First-principles data

crystal; symmetry; case; functional; remark; result; measured
tetragonal TiGe2; I4/mmm; -; r2SCAN; -; "density 6.657 g/cm³; mean distance to the nearest neighbour 2.751 Å; lattice constant a 3.356 Å; lattice constant c 8.555 Å; mean distance from the Ti site to its 10 nearest neighbours 2.778 Å"; TiGe2 (TiSi2 type, Fddd): density 6.69 g/cm³ (X-ray)
Au2PdIn; I4/mmm; -; PBEsol; -; "density 14.95 g/cm³; mean distance to the nearest neighbour 2.801 Å; lattice constant a 3.961 Å; lattice constant c 8.713 Å; mean distance from the Pd site to its 12 nearest neighbours 2.896 Å"; -
BaLuIn2; P4/mmm; -; r2SCAN; -; "density 7.297 g/cm³; mean distance to the nearest neighbour 3.317 Å; lattice constant a 3.903 Å; lattice constant c 8.096 Å; mean distance from the Lu site to its 8 nearest neighbours 3.194 Å"; -
monoclinic ZnTiZrN; P2/m; -; r2SCAN; -; "density 6.187 g/cm³; mean distance to the nearest neighbour 2.324 Å; lattice constant a 5.416 Å; lattice constant b 3.159 Å; lattice constant c 7.107 Å; β of the conventional cell 105.4 °"; -
hexagonal NiSr; P63/mmc; -; r2SCAN; -; "density 4.877 g/cm³; mean distance to the nearest neighbour 2.711 Å; lattice constant a 4.976 Å; lattice constant c 4.647 Å; mean distance from the Sr site to its 6 nearest neighbours 3.099 Å"; -
rhombohedral H3OCl; R3m; -; HSE06+D3; -; "density 1.555 g/cm³; mean distance to the nearest neighbour 1.193 Å; lattice constant a 4.825 Å; mean distance from the Cl site to its 3 nearest neighbours 1.922 Å"; -
AlHfPtPd; F-43m; -; r2SCAN; -; "density 12.87 g/cm³; mean distance to the nearest neighbour 2.770 Å; lattice constant a 6.397 Å; mean distance from the Al site to its 8 nearest neighbours 2.770 Å"; -
Ba3P2; P-3m1; -; r2SCAN; -; "density 4.385 g/cm³; mean distance to the nearest neighbour 3.266 Å; lattice constant a 5.458 Å; lattice constant c 6.957 Å; mean distance from the P site to its 8 nearest neighbours 3.383 Å"; -
La3O4Br; P4/mmm; -; r2SCAN; -; "density 5.795 g/cm³; mean distance to the nearest neighbour 2.498 Å; lattice constant a 4.107 Å; lattice constant c 9.525 Å; mean distance from the La site to its first shell of neighbours 2.415 Å"; -
MoP4; C2/m; -; r2SCAN; -; "density 4.466 g/cm³; mean distance to the nearest neighbour 2.243 Å; lattice constant a 10.06 Å; lattice constant b 3.298 Å; lattice constant c 5.200 Å; β of the conventional cell 108.7 °"; -
AuIn2; Fm-3m; +1.5% uniaxial strain along [110]; r2SCAN; -; "density 9.945 g/cm³; mean distance to the nearest neighbour 2.842 Å; shortest distance from Au to its first shell of neighbours 2.842 Å; longest distance from Au to its first shell of neighbours 2.857 Å; mean transverse strain -0.632 %"; unstrained AuIn2 (Fm-3m): density 10.3 g/cm³
cubic ordered Zn0.75Cd0.25Se; P-43m; -; r2SCAN; -; "density 5.360 g/cm³; mean distance to the nearest neighbour 2.487 Å; lattice constant a 5.783 Å; mean distance from Zn to its 4 nearest neighbours 2.468 Å; mean distance from Cd to its 4 nearest neighbours 2.621 Å"; -
tetragonal MgCaSi; P4/nmm; -; r2SCAN; -; "density 2.197 g/cm³; mean distance to the nearest neighbour 2.869 Å; lattice constant a 4.381 Å; lattice constant c 7.281 Å; mean distance from the Si site to its 9 nearest neighbours 2.996 Å"; -
orthorhombic NbTi2; Cmcm; -; r2SCAN; -; "density 5.941 g/cm³; mean distance to the nearest neighbour 2.759 Å; lattice constant a 8.379 Å; lattice constant b 5.349 Å; lattice constant c 4.706 Å; mean distance from the Nb site to its 12 nearest neighbours 2.933 Å"; -
trigonal Zn3Hg3Cd2Se8; P3m1; -; r2SCAN; -; "density 6.425 g/cm³; mean distance to the nearest neighbour 2.548 Å; lattice constant a 4.206 Å; lattice constant c 27.91 Å; mean distance from the Se site to its 4 nearest neighbours 2.593 Å"; -
trigonal NbTaSi2C4; P3m1; -; r2SCAN; -; "density 6.386 g/cm³; mean distance to the nearest neighbour 1.959 Å; lattice constant a 3.226 Å; lattice constant c 10.91 Å; mean distance from the Nb site to its 4 nearest neighbours 2.072 Å"; -
cubic Cu3Si; Pm-3m; -; r2SCAN; -; "density 7.808 g/cm³; mean distance to the nearest neighbour 2.543 Å; lattice constant a 3.596 Å; mean distance from the Si site to its 12 nearest neighbours 2.543 Å"; -
tetragonal Mn3Ti2Y; P4/mmm; -; r2SCAN; doubtful; "density 5.417 g/cm³; mean distance to the nearest neighbour 2.769 Å; lattice constant a 3.287 Å; lattice constant c 9.916 Å; mean distance from the Mn site to its first shell of neighbours 2.986 Å"; -
MgScGaS4; Imma; -; r2SCAN; -; "density 3.148 g/cm³; mean distance to the nearest neighbour 2.377 Å; lattice constant a 7.341 Å; lattice constant b 7.364 Å; lattice constant c 10.43 Å; mean distance from the Ga site to its 4 nearest neighbours 2.307 Å"; -
Hf3Ge3N8; R-3m; -; r2SCAN; -; "density 8.770 g/cm³; mean distance to the nearest neighbour 1.974 Å; lattice constant a 6.166 Å; lattice constant c 14.93 Å; mean distance from Hf to its 6 nearest neighbours 2.162 Å"; -
rhombohedral GaIn3As3P; R3m; -; r2SCAN; -; "density 5.267 g/cm³; mean distance to the nearest neighbour 2.551 Å; lattice constant a 4.205 Å; lattice constant c 41.38 Å; mean distance from the P site to its 4 nearest neighbours 2.531 Å"; -
ZnCdGe2As4; I-4; -; r2SCAN; -; "density 5.411 g/cm³; mean distance to the nearest neighbour 2.468 Å; lattice constant a 5.819 Å; lattice constant c 11.29 Å; mean distance from the Zn site to its 4 nearest neighbours 2.478 Å"; -
trigonal V2WTaC4; P3m1; -; r2SCAN; -; "density 10.55 g/cm³; mean distance to the nearest neighbour 2.152 Å; lattice constant a 2.920 Å; lattice constant c 10.97 Å; mean distance from the V site to its 6 nearest neighbours 2.133 Å"; -
monoclinic In4N2S2Se; C2/m; -; HSE06; -; "density 5.782 g/cm³; mean distance to the nearest neighbour 2.301 Å; lattice constant a 12.74 Å; lattice constant b 3.767 Å; lattice constant c 9.811 Å; β of the conventional cell 129.7 °"; -